- thermal ALD of NiAl on Al-terminated NiAl(100) using NiCl2 followed by AlH3(N(CH3)3), doses: 10 Pa for 2 s then 100 Pa for 10 s, with 5 s purges: a mean-field microkinetic model on r2SCAN+rVV10//rev-vdW-DF2 (worse than guessing on published processes) (remark: this model missed its lab check; growth may be false or begin too cold, as the functionals may put it too far downhill; growth from the precursor alone may be false; saturation is unsure, as dense layers rebuild the surface; self-limited growth, off the film's composition) net growth per cycle (GPC) of Al at 100 °C 2.9 atoms/nm², net growth per cycle (GPC) of Ni at 100 °C 4.8 atoms/nm²